Al5P3As2 (space group Imm2, No. 44) by HSE06@PBE -> calculated smallest direct gap 2.193 eV
anatase-type SnO2 (100) (space group I41/amd, No. 141), 4.0 Å film by HSE06@PBE -> calculated smallest direct gap 3.633 eV; vs experimental value: SnO2 (P42/mnm): band gap = 3.5 eV (n-type electrode)
InAs, (110) film, about 9 Å thick by HSE06@PBE -> calculated smallest direct gap 1.367 eV
Zn4S3Se (space group Cm, No. 8) by HSE06@PBE -> calculated smallest direct gap 2.731 eV